DFT results

- gaseous Ni(O2CH)2⁻, doublet, anion of: bis(formato)nickel: ωB97X-D3(BJ) smallest nickel–oxygen internuclear separation (central atom to ligand) 2.152 angstrom, largest Ni–O separation between centre and ligand 2.167 angstrom, minimum bond angle θ(O–Ni–O) 62 deg, largest angle subtended at Ni by two O atoms 180 deg
- gaseous Ni(OAc)⁻, triplet, anion of: (acetato)nickel: ωB97X-D3(BJ) (remark: a ground state's spin is unsure) smallest nickel–oxygen internuclear separation (central atom to ligand) 2.267 angstrom, largest Ni–O separation between centre and ligand 2.282 angstrom, oxygen–nickel–oxygen angle 58 deg